DFT results

Within r2SCAN+rVV10, tin-doped ZrO2, antipolar orthorhombic phase (Pbca), dopant concentration 6.25% of cation sites (epitaxially strained to the (001) plane of the polar phase at +2% biaxial strain, in its own lowest-energy orientation, single Zr30Sn2O64 SQS) is found to have a Q_Bader(Sn), mean of 2.58 e, a Q_Bader(Zr), mean of 2.69 e and a Q_Bader(O), mean of -1.34 e.